We ran DD-r²SCANH on CaLi2O2 in Pnma and found that its DD-r²SCANH direct–fundamental gap difference Eg,dir − Eg is 0.00 eV.